DFT results

We ran DFT-LDA on Si-doped polar orthorhombic Hf0.25Zr0.75O2 (Pca2₁) with Si on 6.25% of cation sites (fully relaxed Zr23Hf7Si2O64 supercell, one special quasi-random structure) (remark: not checked against measurements; a more distorted form of the stress-free polar phase is lower) and found that its unit-cell parameter a is 5.226 Å, its b lattice parameter is 4.979 Å and its lattice parameter c is 4.997 Å.